1. gas-phase dissociative ionization e⁻ + ZnEt(OEt) → ZnEt + OEt⁺ (rearranged) + 2 e⁻: PBE0-D3(BJ)//ωB97X-D3(BJ) (remark: not checked against measurements) thermochemical threshold energy at 0 K 9.84 eV